DFT results

| Compound | System | Functional | Remark | Stable charge state at E_F = VBM of β-Ga2O3 [e] | Thermodynamically stable charge state with Fermi level at the conduction band edge of β-Ga2O3 [e] |
|---|---|---|---|---|---|
| C on O's site near the interface of amorphous Al2O3 on β-Ga2O3(-201) | 3.4 Å inside β-phase Ga2O3 from interface #1 | HISS | one site in one model; shallow levels aren't counted; includes a wider rearrangement of the stack; a more oxidized form may be more stable; its depth differs with its charge | 4 | -2 |